Calculated properties

| Crystal | System | Theory | Remark | Result |
|---|---|---|---|---|
| amorphous In-Ga-Zn oxide (In:Ga:Zn = 2:1:1) | O atom (bonded to 1 In, 1 Ga and 1 Zn; 3.88 Å from the defect) at interstitial H (charge +1; as a hydroxyl; nearest metals Ga at 2.4 Å, Ga at 2.6 Å, Ga at 2.8 Å, In at 3.1 Å and Zn at 3.1 Å) | HSE06 on r2SCAN geometries | such values missed their lab check; a learned potential made the glass | quadrupole coupling C_Q of ¹⁷O 5.22 MHz |
| InGaZnO₄ (amorphous, quench rate = 3 K/ps) | O atom (bonded to 2 Ga and 1 Zn; 3.31 Å from the defect) at interstitial H (charge +1; as a hydroxyl; nearest metals In at 2.6 Å, In at 2.6 Å, In at 2.6 Å, Zn at 2.7 Å and Zn at 3.0 Å) | LAK on r2SCAN geometries | such values missed their lab check; a learned potential made the glass | quadrupole coupling C_Q of ¹⁷O 4.82 MHz |
| amorphous In-Ga oxide (In:Ga = 2:1) | O atom (bonded to 3 In; to 3 In and 1 Ga without the defect; 1.87 Å from the defect) at an O vacancy (charge +2; the missing O was bonded to 2 In and 2 Ga; nearest metals In at 1.8 Å, Ga at 2.1 Å, In at 2.2 Å, Ga at 2.6 Å and Ga at 3.4 Å) | HSE06 on r2SCAN geometries | such values missed their lab check; a learned potential made the glass; includes a lasting rearrangement of the glass | quadrupole coupling C_Q of ¹⁷O 4.76 MHz |
| am-In₂O₃ | O atom (bonded to 3 In; 3.01 Å from the defect) at an O vacancy holding one H (charge -1; as H on metal; the missing O was bonded to 3 In; nearest metals In at 1.7 Å, In at 1.9 Å, In at 2.2 Å, In at 3.3 Å and In at 3.7 Å) | LAK on r2SCAN geometries | such values missed their lab check; a learned potential made the glass; the structure isn't a minimum in HSE06; it may ionize in a larger cell; metals trap two of the electrons, and in HSE06 such forms are almost never as stable as charge +1 | quadrupole coupling C_Q of ¹⁷O 4.21 MHz |
| amorphous oxide with a metal composition of In:Ga:Zn = 4:1:1 | O atom (bonded to 2 In, 1 Ga and 1 Zn; 2.83 Å from the defect) at interstitial H (charge -1; as H on metal; nearest metals Zn at 1.7 Å, In at 1.8 Å, Ga at 2.8 Å, In at 3.3 Å and In at 3.4 Å) | HSE06 on r2SCAN geometries | such values missed their lab check; a learned potential made the glass; usually not the lowest form at this charge | quadrupole coupling C_Q of ¹⁷O -2.65 MHz |
| amorphous oxide with a metal composition of In:Ga:Zn = 1:2:1 | O atom (bonded to 2 Ga and 1 Zn; 3.76 Å from the defect) at interstitial H (charge -1; as a hydroxyl; nearest metals Ga at 2.4 Å, Zn at 2.6 Å, In at 3.0 Å, Ga at 3.1 Å and Ga at 3.5 Å) | LAK on r2SCAN geometries | such values missed their lab check; a learned potential made the glass; it may ionize in a larger cell; metals trap two of the electrons, and in HSE06 such forms are almost never as stable as charge +1 | quadrupole coupling C_Q of ¹⁷O 5.02 MHz |
| amorphous In-Ga mixed oxide with a molar In-to-Ga ratio of 1:2 | O atom (bonded to 3 In and 1 Ga; to 2 In and 1 Ga without the defect; 2.42 Å from the defect) at interstitial H (charge -1; as a hydroxyl; nearest metals Ga at 2.3 Å, Ga at 2.5 Å, In at 2.5 Å, Ga at 2.9 Å and In at 3.0 Å) | LAK on r2SCAN geometries | such values missed their lab check; a learned potential made the glass; metals trap two of the electrons, and in HSE06 such forms are almost never as stable as charge +1; includes a lasting rearrangement of the glass | quadrupole coupling C_Q of ¹⁷O -3.84 MHz |
| amorphous In-Ga-Zn oxide (In:Ga:Zn = 1:3:2) | O atom (bonded to 1 Ga and 2 Zn; 3.75 Å from the defect) at an O vacancy (charge 0; the missing O was bonded to 2 Ga and 1 Zn; nearest metals Ga at 1.7 Å, Ga at 1.7 Å, Zn at 2.8 Å, Ga at 3.2 Å and Ga at 3.3 Å) | r2SCAN | such values missed their lab check; a learned potential made the glass | quadrupole coupling C_Q of ¹⁷O 5.07 MHz; field-gradient asymmetry η 0.39 |
| amorphous oxide with a metal composition of In:Ga:Zn = 10:1:1 | O atom (bonded to 3 In; 3.56 Å from the defect) at an O vacancy holding one H (charge -1; as H on metal; the missing O was bonded to 3 In and 1 Ga; nearest metals In at 1.8 Å, Ga at 1.9 Å, In at 2.4 Å, In at 2.8 Å and In at 3.4 Å) | r2SCAN | such values missed their lab check; a learned potential made the glass; it may ionize in a larger cell; metals trap two of the electrons, and in HSE06 such forms are almost never as stable as charge +1 | quadrupole coupling C_Q of ¹⁷O 5.50 MHz; field-gradient asymmetry η 0.31 |
| amorphous oxide with a metal composition of In:Ga:Zn = 3:2:1 | O atom (bonded to 2 Ga and 1 Zn; 3.36 Å from the defect) at interstitial H (charge +1; as a hydroxyl; nearest metals Zn at 2.4 Å, Ga at 2.5 Å, Zn at 2.5 Å, In at 2.9 Å and In at 3.1 Å) | HSE06 on r2SCAN geometries | such values missed their lab check; a learned potential made the glass | quadrupole coupling C_Q of ¹⁷O 5.35 MHz |
| amorphous In-Zn mixed oxide with a molar In-to-Zn ratio of 2:1 | O atom (neighbours In at 2.04 Å (which has 6 O), In at 2.08 Å (5 O), In at 2.23 Å (3 O); 2.43 Å from the defect) at an O vacancy with one H 2.8 Å away (charge -1; as H on metal; the missing O was bonded to 3 In; the metals nearest to the vacant site are In at 1.4 Å, Zn at 2.0 Å, Zn at 2.4 Å, In at 2.5 Å and Zn at 3.2 Å) | LAK on r2SCAN geometries | such values missed their lab check; a learned potential made the glass; the structure isn't a minimum in HSE06; it may ionize in a larger cell; metals trap two of the electrons, and in HSE06 such forms are almost never as stable as charge +1 | quadrupole coupling C_Q of ¹⁷O 3.58 MHz; field-gradient asymmetry η 0.19 |
| amorphous oxide with a metal composition of In:Ga:Zn = 1:4:1 | O atom (bonded to 2 Ga and 1 Zn at 1.82 to 2.08 Å), defect-free, melt-quenched sample 7 | HSE06 on r2SCAN geometries | such values missed their lab check; a learned potential made the glass | quadrupole coupling C_Q of ¹⁷O 4.87 MHz |
| amorphous In-Zn mixed oxide with a molar In-to-Zn ratio of 5:1 | O atom (bonded to 4 In; 2.36 Å from the defect) at an O vacancy with one H 2.3 Å away (charge -1; as H on metal; the missing O was bonded to 1 In and 2 Zn; the metals nearest to the vacant site are Zn at 1.5 Å, Zn at 1.6 Å, In at 1.8 Å, In at 3.0 Å and In at 3.7 Å) | HSE06 on r2SCAN geometries | such values missed their lab check; a learned potential made the glass; it may ionize in a larger cell; metals trap two of the electrons, and in HSE06 such forms are almost never as stable as charge +1 | quadrupole coupling C_Q of ¹⁷O -2.17 MHz |
| amorphous In-Ga-Zn oxide (In:Ga:Zn = 1:3:6) | O atom (bonded to 1 Ga and 2 Zn; 3.83 Å from the defect) at an O vacancy (charge 0; the missing O was bonded to 1 Ga and 3 Zn; nearest metals Zn at 1.5 Å, Ga at 2.2 Å, Zn at 2.4 Å, Zn at 2.6 Å and Ga at 3.1 Å) | LAK on r2SCAN geometries | such values missed their lab check; a learned potential made the glass; it may ionize in a larger cell; the sign means little, as η is near 1 | quadrupole coupling C_Q of ¹⁷O -4.71 MHz |
| amorphous oxide with a metal composition of In:Ga:Zn = 3:1:1 | O atom (neighbours Ga at 1.89 Å (which has 4 O), Ga at 1.89 Å (4 O), In at 2.21 Å (5 O); 2.49 Å from the defect) at interstitial H (charge -1; as H on metal; nearest metals In at 1.7 Å, Ga at 2.4 Å, Ga at 2.9 Å, In at 2.9 Å and In at 3.2 Å) | LAK on r2SCAN geometries | such values missed their lab check; a learned potential made the glass; usually not the lowest form at this charge | quadrupole coupling C_Q of ¹⁷O 4.79 MHz; field-gradient asymmetry η 0.88 |
| amorphous oxide with a metal composition of In:Ga:Zn = 5:1:6 | O atom (bonded to 4 Zn at 1.91 to 2.01 Å), defect-free, melt-quenched sample 6 | HSE06 on r2SCAN geometries | such values missed their lab check; a learned potential made the glass | quadrupole coupling C_Q of ¹⁷O 1.30 MHz |